Relaxed structures from a DFT study of the reaction Ru(dmpd)2* → Ru(CH3C(CH)CHC(CH2)CH3)(dmpd)* + H* on Ru(0001) precovered with 10.1 H per nm²

They can include metastable forms and reference structures, such as a clean host or a free molecule. Learned potentials proposed many of the starting structures, and made any amorphous part.

A slab (H16Ru100), relaxed in rev-vdW-DF2 with the first 50 atoms held:
116
Lattice="13.5531 0 0 -6.7765 11.7373 0 0 0 27.5" pbc="T T F"
Ru 0 1.565 6
Ru 2.711 1.565 6
Ru 5.421 1.565 6
Ru 8.132 1.565 6
Ru 10.842 1.565 6
Ru -1.355 3.912 6
Ru 1.355 3.912 6
Ru 4.066 3.912 6
Ru 6.777 3.912 6
Ru 9.487 3.912 6
Ru -2.711 6.26 6
Ru 0 6.26 6
Ru 2.711 6.26 6
Ru 5.421 6.26 6
Ru 8.132 6.26 6
Ru -4.066 8.607 6
Ru -1.355 8.607 6
Ru 1.355 8.607 6
Ru 4.066 8.607 6
Ru 6.776 8.607 6
Ru -5.421 10.955 6
Ru -2.711 10.955 6
Ru 0 10.955 6
Ru 2.711 10.955 6
Ru 5.421 10.955 6
Ru 1.355 0.782 8.138
Ru 4.066 0.782 8.138
Ru 6.777 0.782 8.138
Ru 9.487 0.782 8.138
Ru 12.198 0.782 8.138
Ru 0 3.13 8.138
Ru 2.711 3.13 8.138
Ru 5.421 3.13 8.138
Ru 8.132 3.13 8.138
Ru 10.843 3.13 8.138
Ru -1.355 5.477 8.138
Ru 1.355 5.477 8.138
Ru 4.066 5.477 8.138
Ru 6.777 5.477 8.138
Ru 9.487 5.477 8.138
Ru -2.711 7.825 8.138
Ru 0 7.825 8.138
Ru 2.711 7.825 8.138
Ru 5.421 7.825 8.138
Ru 8.132 7.825 8.138
Ru -4.066 10.172 8.138
Ru -1.355 10.172 8.138
Ru 1.355 10.172 8.138
Ru 4.066 10.172 8.138
Ru 6.777 10.172 8.138
Ru 0.004 1.564 10.266
Ru 2.716 1.562 10.261
Ru 5.428 1.567 10.26
Ru 8.127 1.567 10.26
Ru 10.841 1.563 10.263
Ru -1.354 3.913 10.269
Ru 1.36 3.911 10.268
Ru 4.071 3.908 10.257
Ru 6.776 3.912 10.269
Ru 9.486 3.912 10.259
Ru -2.712 6.261 10.27
Ru 0.002 6.258 10.27
Ru 2.713 6.26 10.269
Ru 5.427 6.257 10.255
Ru 8.129 6.258 10.257
Ru -4.067 8.606 10.262
Ru -1.356 8.607 10.265
Ru 1.358 8.607 10.27
Ru 4.068 8.605 10.268
Ru 6.776 8.61 10.253
Ru -5.416 10.953 10.265
Ru -2.713 10.96 10.258
Ru -0.004 10.955 10.263
Ru 2.711 10.958 10.266
Ru 5.422 10.954 10.262
Ru 4.102 0.787 12.342
Ru 6.783 0.787 12.323
Ru 9.452 0.807 12.345
Ru 5.433 3.122 12.325
Ru 8.122 3.124 12.324
Ru 6.78 5.467 12.327
Ru -1.367 10.188 12.34
Ru 1.375 0.79 12.393
Ru 12.18 0.792 12.39
Ru 0.002 3.136 12.392
Ru 2.745 3.125 12.361
Ru 10.811 3.127 12.362
Ru -1.36 5.474 12.392
Ru 1.362 5.476 12.393
Ru 4.101 5.458 12.362
Ru 9.457 5.457 12.362
Ru -2.708 7.847 12.366
Ru -0.017 7.837 12.394
Ru 2.71 7.821 12.393
Ru 5.444 7.795 12.362
Ru 8.128 7.807 12.36
Ru -4.02 10.165 12.368
Ru 1.341 10.204 12.365
Ru 4.043 10.182 12.394
Ru 6.775 10.154 12.386
H 10.817 0.015 13.422
H 1.376 2.336 13.423
H 12.177 2.337 13.421
H 0 4.691 13.437
H 2.769 4.671 13.421
H 10.786 4.673 13.425
H 1.355 7.048 13.429
H 4.115 7.013 13.42
H 9.434 7.035 13.417
H -1.364 7.061 13.433
H -0.02 9.435 13.423
H 2.706 9.413 13.427
H 5.436 9.377 13.411
H 8.135 9.372 13.403
H -6.774 11.733 13.405
H -4.021 11.735 13.418
